DFT results

Formula  Symmetry  Case  Theory  Lowest optical phonon at the zone centre (negative if imaginary) [cm⁻¹]
AuCu2  P-3m1  -3% uniaxial strain along [0001], other dimensions held  PET-OMAD-S (machine-learned potential)  87.29